Simulation summary

Q: What does ωB97M-V/C-PCM//B3LYP-D4 give for the aqueous cleavage of the Si-N bond of Si(NH2)2(OH)-NH2 (a cluster model of silicon nitride) by HF with H3PO4 (3 further explicit waters, etchant at 1 mol/L, its parts already together, associative path) (remark: this method missed its lab check)?
A: The Gibbs energy of the Si–O bond-forming transition state TS4 referenced to infinitely separated reactants at 25 °C is -31.7 kJ mol⁻¹, the Gibbs free energy at 25 °C of adduct intermediate Int5 referenced to the infinitely separated reactants is -75.2 kJ mol⁻¹, the G(Int6, adduct) − G(separated reactants) at 25 °C is -132.4 kJ mol⁻¹, the TS6 Gibbs energy vs. free reactants (Si-N bond rupture, 25 °C) is -101.2 kJ mol⁻¹ and the relative Gibbs energy of the post-reaction complex (25 °C, separated reactants as zero) is -135.4 kJ mol⁻¹.

Task: estimate the ωB97M-V/SMD//B3LYP-D4 result for the wet-etch step in which H$_{3}$PO$_{4}$ in water breaks the Hf-O bond of the HfO$_{2}$ cluster model Hf(OH)$_{3}$-OHf(OH)$_{3}$ (1 extra explicit water, etchant concentration 1 mol dm⁻³, route on which the metal binds the new group first) (remark: this method missed its lab check; includes the metal's uptake of water; the metal may hold too few waters; forms with a further bridge, which can be much lower, were left out).
Answer: Gibbs free energy change at 25 °C on going from the separated reactants to transition state 4 (breaking of the Hf-O bond) -69.5 kJ mol⁻¹ and relative Gibbs energy of the post-reaction complex (25 °C, separated reactants as zero) -73.9 kJ mol⁻¹